Computed values

| Crystal | Space group | Case | Functional | Computed electronic band gap [eV] |
|---|---|---|---|---|
| Sr₂Hf₃O₈ | #12 | - | HSE06 hybrid DFT | 5.95 |
| In₂CoNiSb₂ | #160 | ε_biax = -0.5% in the (101̄0) plane | GGA-PBEsol | 0.00 |
| AgB | #164 | - | GGA-PBEsol | 0.00 |
| TaTiC₂ | #187 | - | HSE06 hybrid DFT | 0.00 |